Compound  Symmetry  System  Method  Remark  Result
Fe5CoRhPd3  P4mm  -  r2SCAN+rVV10  doubtful: it includes the strain energy of another functional's geometry  alloy formation enthalpy from the P4/mmm parent compounds Fe5Co2Pd3 and Fe5Rh2Pd3 -1.907 meV atom⁻¹
YCI  C2/m  sheet, 1 layer  PBE+D3(BJ)  -  cleaving energy 0.28 J m⁻²
(10-11) BaCd2P2 surface  P-3m1  6.9 Å film  SevenNet-0 (machine-learned potential)  -  E_surf 0.32 J m⁻²
(010) TiRuO4 surface  Cmmm  13.2 Å film  DFT-r2SCAN  -  electron work function 5.99 eV